{"formula": "the reactant complex of the gas-phase protolysis MoCl5 + CH3C(O)OH → Mo(CH3C(O)O)Cl4 + HCl", "case": "doublet", "xc": "PW6B95-D3(BJ)//ωB97X-D3(BJ)", "remark": "not checked against measurements", "enthalpy at 298 K relative to the separated reactants [kJ/mol]": -76.9}
{"formula": "3C-GaP", "case": "H interstitial, net spin moment: 1 μB for charge 0, 0 μB for charge -1, metastable defect configuration for charge -1", "xc": "DD-r2SCAN", "remark": "one charge is never the lowest (negative U); such values missed their lab check", "relaxation energy (charge 0, from the geometry of charge -1) [eV]": 0.26, "Huang Rhys factor (charge 0, from the geometry of charge -1)": 14, "effective phonon energy (charge 0, along the 0/-1 configuration coordinate) [meV]": 18, "relaxation energy (charge -1, from the geometry of charge 0) [eV]": 0.25, "Huang Rhys factor (charge -1, from the geometry of charge 0)": 13, "effective phonon energy (charge -1, along the 0/-1 configuration coordinate) [meV]": 18}
{"formula": "aqueous TaO(OH)₂-OTaO(OH)₂ + HF₂⁻ reaction (Ta–O cleavage, Ta₂O₅ cluster model)", "case": "with 3 extra explicit water molecules and 1 M etchant, route where the new group first attaches to the metal", "xc": "ωB97M-V/SMD//B3LYP-D4", "remark": "this method missed its lab check; the metal has fewer neighbors than in many solids, so may react far more easily than its film; the metal may hold too few waters; ωB97M-V's barriers on metals are below measured ones; forms with a further bridge, which can be much lower, were left out", "gas-phase electronic part of the Gibbs energy barrier at 25 °C [kJ/mol]": 65.6, "continuum solvation part of the Gibbs energy barrier at 25 °C [kJ/mol]": -0.7, "zero-point part of the Gibbs energy barrier at 25 °C [kJ/mol]": 0.2, "thermal enthalpy part of the Gibbs energy barrier at 25 °C [kJ/mol]": -3.8, "entropic (-TΔS) part of the Gibbs energy barrier at 25 °C [kJ/mol]": 7.5}
{"formula": "perovskite BaTiO3 with 2 Pb for Ba in 8 formula units", "case": "one quasi-random cell, stress-free, space group Cm, pseudocubic axes a ≤ b ≤ c", "xc": "r2SCAN+rVV10", "remark": "not checked against measurements; includes local shifts around the defects", "mean polar displacement of Ti along a [Å]": 0.063, "mean polar displacement of Ti along b [Å]": 0.063, "mean polar displacement of Ti along c [Å]": 0.179}
{"formula": "4H-SiC", "case": "Mg incorporated on the Si sublattice adjacent to a Si antisite on the C site, 4H polytype, charge -1, spin 1/2, on the quasi-cubic site of C and the quasi-cubic site of Si, about C3v symmetry, nucleus: C with 4 Si at 1.87 to 1.90 Å, 3.26 Å from the atom with the most spin, mean of 3 alike", "xc": "DD-PBE0 on HSE06 geometries", "isotropic ¹³C hyperfine coupling a [MHz]": 13.9, "axial ¹³C hyperfine coupling b (A∥ = a + 2b) [MHz]": 2.69, "net spin on the atom (in its Voronoi cell) [electrons]": 0.027}
{"formula": "Al₃Zr", "sg": "I4/mmm", "case": "substrate-free layer, 3.66 nm thick, parallel to the (001) plane, 25-atomic-layer D023 slab, both terminations Al, each cut 2.14 Å above the adjacent Al/Zr layer below it, 300 K, in-plane current along [010], partitioned by projection onto atomic spheres", "xc": "r2SCAN meta-GGA", "share of the ballistic conductance (layer 1 from the top, Al) [%]": 5.3, "share of the ballistic conductance (layer 2 from the top, Al) [%]": 1.1, "share of the ballistic conductance (layer 3 from the top, Zr) [%]": 9.6, "share of the ballistic conductance (layer 4 from the top, Al) [%]": 2.2, "share of the ballistic conductance (layer 5 from the top, Zr) [%]": 8.3, "share of the ballistic conductance (layer 6 from the top, Al) [%]": 1.1}
{"formula": "MoO₂Cl₂* → MoO₂Cl* + Cl* on Mo(110) already carrying 10.7 × 10¹⁴ O adatoms/cm²", "case": "cell cross-section 1.12 nm^2", "xc": "optB88-vdW//rev-vdW-DF2", "remark": "the same calculation in rev-vdW-DF2 missed its lab check on clean surfaces' barriers; the layer rearranges into a higher form than its reference, and a lower one may exist; an adsorbed state may be short-lived; it may split as it lands; the layer has a lower arrangement that the search missed; the saddle has no imaginary mode on a rigid slab; DFT didn't follow the whole path", "activation barrier from the adsorbed reactant [eV]": 0.10}
{"formula": "Ni replacing one P atom in isolated phosphorene", "xc": "rev-vdW-DF2", "remark": "such values missed their lab check", "transition level above valence band (0/-1) [eV]": 0.57, "transition level below conduction band (0/-1) [eV]": 0.21, "transition level relative to the vacuum level (0/-1) [eV]": -4.58}